Computed values

crystal & space group & case & method & mean LTC at room temperature (phonon Boltzmann equation, machine-learned force field) [W/m-K] & largest principal value of the lattice thermal conductivity tensor at room temperature (machine learning interatomic potential, phonon BTE) [W/m-K] & MLIP-BTE phonon thermal conductivity at room temperature, minimised over all directions [W/m-K] & max/min LTC anisotropy at room temperature (MLIP-BTE) & orientation-averaged phonon thermal conductivity at room temperature excluding phonon-isotope scattering (BTE with MLIP force constants) [W/m-K] & mean frequency-normalised phonon linewidth at room temperature from MLIP-based Boltzmann transport [%] \\
\hline
GePdSe & Pca2$_1$ & temperature: 300, grain: 50 & Boltzmann equation in PET-MAD, on a structure that the potential relaxed and DFT didn't & 11.69 & 13.20 & 9.90 & 1.33 & 12.33 & 0.41 \\
Ga$_2$GeN$_4$Zn & I$\bar{4}$ & temperature: 300 & Boltzmann equation in PET-MAD, on a structure that the potential relaxed and DFT didn't & 85.40 & 86.34 & 83.51 & 1.03 & 96.43 & 0.33 \\